Simulation summary

FeSi2 [P4/mmm] was studied in hybrid DFT (HSE06), where its average DOS within approximately ±0.4 eV of the Fermi level equals 0.261 states/eV per atom.

A neutral Cs$_{i}$ center in CsKCdSn [Amm2] (32-site supercell, all Δμ = 0 relative to the elemental phases) was studied in DFT (PBEsol), where its ΔE$_{f}$ equals 0.65 eV.

Within vdW-DF-cx, Ta2WSn [Ama2] is found to have an average DOS within approximately ±0.4 eV of the Fermi level of 0.539 states/eV per atom.

Ti$_{2}$TaNb$_{8}$ [C2/m] was studied in PET-OMat-S (machine-learned potential), where its lowest ω$_{opt}$(Γ) (< 0 if imaginary) equals 82.82 cm^-1.